Q: What does r2SCAN on r2SCAN+rVV10 geometries give for a Zn atom (bonded to 2 Cl, and to 2 O of the surface) of intact adsorbed ZnCl2 on bare a-InGaZnO₄ surface (coverage 0.86 per nm²) (remark: one small patch, and a learned potential made the glass)?
A: The ground-state QTAIM charge of Zn is 1.23 e, the final-state Bader charge of Zn, including the core-hole charge is 1.80 e and the ΔN_Bader of the adsorbate (core-hole state minus ground state, overestimates charge transfer) is 0.28.